Q: What does rVV10 give for monoclinic SnZrS₂Se₂ in Cm, no. 8?
A: The calculated bandgap energy is 0.00 eV.

Task: estimate the DFT (PBEsol) result for PdPtBi2O8 in P2/m (+0.5% biaxial strain in the (100) plane).
Answer: calculated bandgap energy 0.00 eV

Q: What does DFT (r2SCAN) give for triclinic LaBrClI in P1̄, no. 2?
A: The calculated bandgap energy is 3.07 eV.

Task: estimate the r2SCANh result for In2Se5 in Cc.
Answer: calculated bandgap energy 1.97 eV

Q: What does evGW0@r2SCAN give for monoclinic C₁₀H₆B₂F₄N₄ in C2/m, no. 12?
A: The calculated bandgap energy is 7.00 eV.

Task: estimate the M08-SO result for monoclinic InKCs₂H₄ in Cm, no. 8.
Answer: calculated bandgap energy 2.97 eV

Q: What does OFR2 give for tetragonal PbPd₅As in P4/mmm, no. 123 ((001) biaxial strain, ε = -0.8%)?
A: The calculated bandgap energy is 0.00 eV.

Q: What does PBEsol+DMFT give for cubic AlCr₄Mn in F4̄3m, no. 216?
A: The calculated bandgap energy is 0.00 eV.

Q: What does HSE12 give for triclinic C₁₀H₆Se₂ in P1̄, no. 2 (under 0.5 GPa)?
A: The calculated bandgap energy is 3.26 eV.

Q: What does HSEsol give for hexagonal Bi₂HgHf₆ in P6̄2m, no. 189 (lattice fixed to that of Hf₆ZnBi₂)?
A: The calculated bandgap energy is 0.00 eV.

Task: estimate the hybrid DFT (HSE06) result for trigonal CrVC in P3̄1m, no. 162.
Answer: calculated bandgap energy 0.00 eV

Task: estimate the DFT (r2SCAN) result for rhombohedral ScBi₂TiO₆ in R3, no. 146 (remark: doubtful: a missing or small moment may come from starting with too little spin, or none).
Answer: calculated bandgap energy 0.00 eV

Task: estimate the DFT (PBEsol) result for MgHgPt3Si in R3m (on the lattice of MgZnPt3Si).
Answer: calculated bandgap energy 0.00 eV

Task: estimate the GLLB-SC result for rhombohedral Sn₂Rb₂O₃ in R3̄m, no. 166 ([11̄00], [0001] shear strain component = +1.2%).
Answer: calculated bandgap energy 2.33 eV

Task: estimate the PBEsol+DMFT result for rhombohedral FeBaSb₂O₆ in R3, no. 146.
Answer: calculated bandgap energy 0.85 eV

Task: estimate the SG4 result for monoclinic In₄Ca₄AsP₃ in Pm, no. 6.
Answer: calculated bandgap energy 0.00 eV